Simulation summary

According to ωB97M-V//ωB97X-D3(BJ), the gas-phase dissociation CF3CF2CH3⁻ (much stretched) → CH3CFCF3 + F⁻ (parent molecule: 1,1,1,2,2-pentafluoropropane) (remark: not checked against measurements; the ion is at best metastable) has a dissociation energy D_0 of 0.85 eV. At the ωB97M-V//ωB97X-D3(BJ) level, gaseous Ir(C2H4)(CO) (name: carbonyl(ethylene)iridium) (remark: not checked against measurements; unsure, as CCSD(T) disagrees) shows an electron affinity at the fixed neutral geometry of 0.79 eV, an adiabatic electron affinity of 1.41 eV and a negative-ion vertical detachment energy of 1.79 eV. According to r2SCAN+rVV10 on rev-vdW-DF2 geometries, an ordered monolayer of the thiol C12H26S (R-SH → RS* + ½ H2, R = dodecyl) on bare Cu(100) surface (remark: not checked against measurements; without the metal adatoms that real thiolates bind; a small difference, which magnifies errors) has an incremental reaction energy per added molecule (3.94 → 4.51 nm⁻², negative if exothermic) of -2.4 eV and an incremental reaction energy per added molecule (4.51 → 5.26 nm⁻², negative if exothermic) of -2.5 eV. According to rev-vdW-DF2, Zn in place of one Ru atom in the top plane of the Ru(10-10) surface (remark: this method missed its lab check on pure metals) has a substitution energy E_sub (Zn on the Ru site, elemental solid reference states) of -1.02 eV and a segregation energy ΔE_seg referenced to a like site 4.6 Å beneath the surface (negative values favour this site) of -1.53 eV. At the harmonic transition-state theory on optB88-vdW//rev-vdW-DF2 level, CH3CH(CH3)NCCHNC(CH3)CH3* dissociation into CH3CH(CH3)NCCH* and CH3C(CH3)N* on the Co/Si-terminated CoSi(100) surface (remark: the same calculation in rev-vdW-DF2 missed its lab check on barriers; the barrier may be too low, as DFT didn't follow the whole path) shows a log₁₀ of the forward rate constant kf (s⁻¹) at 200 °C of -1.1, a log₁₀ of the forward rate constant kf (s⁻¹) at 300 °C of 1.4, a log₁₀ of the forward rate constant kf (s⁻¹) at 400 °C of 3.2, a log10 of the reverse rate constant in s⁻¹ at 300 °C, per site at unit coverages of -2.6 and a log10 of the reaction probability per gas-surface collision at 300 °C of 0.0. According to HSE, molecular O2 at an interstitial site in a-InGaZnO4 generated with a cooling rate of 270 K/ps (site: beside a void, form at q = 0: triplet O2, metal bonds: none on either O) (remark: a learned potential made the glass; not checked against measurements, and a related check on crystals missed; one site in one model; includes a lasting rearrangement of the glass) has an effective U parameter (correlation energy) of -0.18 eV. According to r²SCAN, a Zn atom (bonded to 4 O; 2.51 Å from the defect) at interstitial H (charge -1; as a hydroxyl; nearest metals Zn at 2.5 Å, Zn at 2.6 Å, In at 2.7 Å, In at 2.9 Å and Zn at 2.9 Å) in amorphous In-Ga-Zn oxide (In:Ga:Zn = 2:1:3) (remark: such values missed their lab check; a learned potential made the glass; it may ionize in a larger cell; metals trap two of the electrons, and in HSE06 such forms are almost never as stable as charge +1) has a zinc-67 quadrupolar coupling C_Q of 38.2 MHz and an EFG tensor asymmetry of 0.69. At the transition-state theory on optB88-vdW//r2SCAN+rVV10 level, the reaction N-H* + Hf(OiPr)4 → N-Hf(OiPr)3* + iPrOH (Hf(OiPr)4 = tetraisopropoxohafnium) at a full inhibitor layer of acetylacetone (enol) (bound by Hacac + NH2* → C5H7O2* + NH3; 3.4 per nm²), less one molecule per cell, on amorphous Si3N4 film surface with NH2 and NH site densities of 4.3 and 4.3 nm⁻², respectively (1.16 nm² surface unit cell, gas-phase pressure of 10 Pa) (remark: not checked against measurements; from a constrained structure, not a true saddle; its edge-sharing tetrahedra may be unusually reactive; one patch of a glass that a learned potential made; the slab has a lower form; with estimated vibrations) shows a base-10 logarithm of the reactive sticking coefficient, 250 °C of -21.6.